{"formula": "ordered Mg0.25Cd0.5Hg0.25Te", "sg": "P3m1", "case": "P3m1 order with 30% unlike pairs", "xc": "r²SCAN", "energy relative to the P3m1 order with 20% unlike pairs [meV/atom]": -0.570}
{"formula": "ordered Mg0.25Cd0.25Hg0.5Se", "sg": "P3m1", "case": "P3m1 order with 40% unlike pairs", "xc": "HSE", "energy relative to the P3m1 order with 20% unlike pairs [meV/atom]": 2.073}